Formula	Symmetry	System	Method	Computed max. energy gap near EF [eV]	Computed ε(lowest unoccupied) − ε(highest occupied) [eV]
Bi2K2Rb3Cs	#156	neutral antisite K on the Rb sublattice (next to 4 Bi, 1 Cs, 3 K and 3 Rb), 32-atom simulation cell	r2SCAN	0.289	0.289
ordered Sn0.8Ge0.2Se2	P-3m1	-	r2SCAN+D3(BJ)	0.371	0.371